* TiTaNb₂C₂N₂ [#166]: r2SCAN crystal density 8.90 g/cm³, atomization energy per atom 7.25 eV per atom, DOS(EF) 0.464 per eV per atom
* V₂Mo₂O₁₁ [#12]: r2SCAN+U crystal density 3.85 g/cm³, energy above the lowest-energy combination of other phases 27 meV atom⁻¹